Computed values

CH/η2-CuAl(001) (Al/Cu-terminated, b < c < a setting), lateral cell area: 1.23 nm² by RPBE//rev-vdW-DF2 (remark: not checked against measurements; the surface itself rearranges) -> E_form per adsorbate (mean, 5.7 nm⁻², reference states CH4(g), H2(g)) 1.85 eV, E_form per adsorbate (mean, 8.1 nm⁻², reference states CH4(g), H2(g)) 1.99 eV, E_form per adsorbate (mean, 9.7 nm⁻², reference states CH4(g), H2(g)) 2.13 eV, E_form per adsorbate (mean, 11.4 nm⁻², reference states CH4(g), H2(g)) 2.46 eV
SiF(ads) on Ir(100), lateral cell area: 1.19 nm² by r²SCAN+rVV10//rev-vdW-DF2 (remark: a forced packing, past saturation) -> ΔE_f per adsorbate at θ = 13.4 nm⁻² (ref. HF(g), SiH4(g), H2(g)) -3.35 eV
an adlayer of atomic I on Al/Cu-terminated θ-CuAl2(101), 1.41 nm² cell by rev-vdW-DF2 (remark: not checked against measurements) -> average formation energy per adsorbed species at 0.7 per square nanometre, relative to I2 in the gas phase -1.74 eV, average formation energy per adsorbed species at 2.1 per square nanometre, relative to I2 in the gas phase -1.76 eV, average formation energy per adsorbed species at 3.6 per square nanometre, relative to I2 in the gas phase -1.76 eV, average formation energy per adsorbed species at 4.3 per square nanometre, relative to I2 in the gas phase -1.76 eV, average formation energy per adsorbed species at 5.0 per square nanometre, relative to I2 in the gas phase -1.67 eV, average formation energy per adsorbed species at 6.4 per square nanometre, relative to I2 in the gas phase -1.58 eV
C5H5 overlayer on Al-terminated Ni2Al3(10-11), lateral cell area: 1.93 nm² by RPBE//rev-vdW-DF2 (remark: not checked against measurements) -> E_form per adsorbate (mean, 3.6 nm⁻², reference states CH4(g), H2(g)) 6.58 eV, E_form per adsorbate (mean, 4.1 nm⁻², reference states CH4(g), H2(g)) 6.77 eV, E_form per adsorbate (mean, 5.2 nm⁻², reference states CH4(g), H2(g)) 7.30 eV